Calculated properties

We ran r2SCAN on CsMnN2 (Cmce) and found that its density of states at the Fermi level is 0.24 per eV per atom.
When NbPt14Zn (P4/mmm) is calculated with r2SCAN, the density of states at the Fermi level is 1.04 per eV per atom.
We ran r2SCAN on CaIrInSn (C2/m) and found that its density of states at the Fermi level is 0.41 per eV per atom.
When BaAgIn2Sn (I4mm) is calculated with r2SCAN, the density of states at the Fermi level is 0.23 per eV per atom.
When Sc5IrAg4 (P4/mmm) is calculated with r2SCAN, the density of states at the Fermi level is 0.71 per eV per atom.
When La2Rh3PdGe4 (P-4m2) is calculated with r2SCAN, the density of states at the Fermi level is 0.67 per eV per atom.
When Pd12InSn3 (P4/mmm) is calculated with r2SCAN, the density of states at the Fermi level is 0.50 per eV per atom.
We ran r2SCAN on ScRhCuZn (I-4m2) and found that its density of states at the Fermi level is 0.40 per eV per atom.